Simulation summary

With DFT-r2SCAN, we obtain for rhombohedral TiRuO3 in #148 a mean electron mass of 1.08 m_e.
Calculations on trigonal W2S3Te in #156 with PBE+D3(BJ) yield a mean electron mass of 0.44 m_e.